formula & system & method & remark & average length of the stretching bonds [angstrom] \\
\hline
amorphous InGaZnO4 slab bearing 6.9 OH per square nanometer of surface & band of the symmetric Si-Cl stretch of Cl bonded to Si (mixed with the Si-Si stretch of Si bonded to three Cl and Si; the highest in wavenumber of 3 such; one mode per cell) at the reacting site before the step O-Si(SiCl3)Cl2* + H2O → O-Si(SiCl3)Cl(OH)* + HCl (earlier: Si2Cl6 binds at O-H and loses Cl as HCl; SiCl3 = trichlorosilyl), in-plane cell area of 1.2 nm² & DFT (PBEsol) & one small patch, and a learned potential made the glass & 2.057 \\
fully passivated Si(100)-2×1 with one NH2 on each dimer atom along one side of the row and one H on each along the other & band of the Si-N stretch of NH2 bonded to Si (2 modes per cell) at the reacting site after the step N-H* + SiMe3(NMe2) → N-SiMe3* + HNMe2, in-plane cell area of 1.2 nm² & DFT (PBEsol) & the product may have lower forms & 1.762 \\